First-principles data

BLYP gives a neutral vacancy on the C sublattice (next to 3 Nb and 3 Ta) in TiTa2NbC3 [R3m] (28-atom supercell, referenced to the pure elements) (remark: doubtful: it includes the strain energy of another functional's geometry) an E_f of 1.8 eV. PET-OMat-S (machine-learned potential) gives a neutral Sb vacancy in Au5AgSb [P4/mmm] (28-atom cell, from the pure elements) an E_f of 0.9 eV. SOGGA gives a neutral vacancy on the Zn sublattice in ScZnRhO4 [Imma] (28-atom supercell, referenced to the pure elements) (remark: doubtful: it includes the strain energy of another functional's geometry) an E_f of 3.3 eV. r²SCAN predicts that neutral antisite Ru on the Y sublattice in YRuGa5 [P4/mmm] (28-atom supercell, referenced to the pure elements) has an E_f of 4.5 eV. r²SCAN predicts that a neutral La vacancy in La2Pt3AgSn4 [P-4m2] (30-atom cell, from the pure elements) has an E_f of 4.3 eV. r²SCAN+rVV10 gives a neutral Ru-on-Cr antisite in CrRu3 [Imm2] (36-atom cell, Cr-rich) an E_f of -0.5 eV. HSE gives a neutral vacancy on the Au sublattice (5-fold site) in Ba2Au3InGa4 [P-4m2] (30-atom supercell, referenced to the pure elements) (remark: doubtful: it includes the strain energy of another functional's geometry) an E_f of 1.8 eV. r²SCAN predicts that a neutral vacancy on the Al sublattice in RuCoAl [F-43m] (24-atom supercell, referenced to the pure elements) (remark: doubtful: it includes the strain energy of another functional's geometry) has an E_f of 2.1 eV. DFT-LDA gives a neutral vacancy on the Ge sublattice (site 3 of 3) in Ba2MgAl3Ge4 [P-4m2] (30-atom supercell, referenced to the pure elements) (remark: doubtful: it includes the strain energy of another functional's geometry) an E_f of 2.1 eV. GGA-PBEsol predicts that neutral antisite Zn on the Sn sublattice (site 3 of 3) in Sr2Cu3ZnSn4 [P-4m2] (30-atom supercell, referenced to the pure elements) (remark: doubtful) has an E_f of 0.8 eV. r²SCAN+SOC gives a neutral vacancy on the Ge sublattice in Rh3Ge2 [P-3m1] (30-atom cell, Ge-rich growth conditions) (remark: doubtful: it includes the strain energy of another functional's geometry) an E_f of 3.2 eV. AM05 predicts that a neutral Ni vacancy (next to 4 Fe and 8 Ni) in Fe4Co4Ni5 [I4/m] (26-atom cell, from the pure elements) (remark: doubtful: it includes the strain energy of another functional's geometry) has an E_f of 2.1 eV. rVV10 predicts that the neutral Bi self-interstitial in Bi5SbSe2Te7 [P1] (30-atom supercell, referenced to the pure elements) has an E_f of 2.1 eV. GGA-PBEsol gives neutral antisite Au on the Te sublattice in LiLa2AuO2Te2 [P-4m2] (32-atom supercell, referenced to the pure elements) an E_f of 2.0 eV. r²SCAN gives a neutral vacancy on the Mg sublattice in Mg2La3In4 [C2/m] (36-atom supercell, referenced to the pure elements) an E_f of 1.2 eV. r²SCAN+SOC gives the neutral Te self-interstitial in HgZn3Te4 [Pmm2] (32-atom supercell, referenced to the pure elements) (remark: doubtful: it includes the strain energy of another functional's geometry) an E_f of 2.4 eV.